Computed values

r²SCAN gives Co1 S2 Ti6 (No. 189) (+5.4% shear deformation between [0001] and [1-100]) a mean nearest-neighbour distance of 2.456 angstrom, a shortest Co–X distance (X in the first shell) of 2.319 angstrom and a longest Co–neighbour distance in the first coordination sphere of 2.428 angstrom.